Computed values

interstitial N at the Σ7 (321)[-111] symmetric tilt grain boundary in CsCl-type RuAl, 1.0 solute atoms per nm²
functional: RPBE
remark: not checked against measurements
E$_{seg}$ at the most stable site vs. the same site type in bulk RuAl (negative if bound): -0.70 eV